Q: What does DFT-r2SCAN give for the PtNiGeSi (100) surface in Pmn2_1 (5.3 Å film)?
A: The WF is 4.6 eV.

Q: What does DFT-r2SCAN give for Li2Ga2SO3 in Pc?
A: The calculated E_gap is 3.7 eV.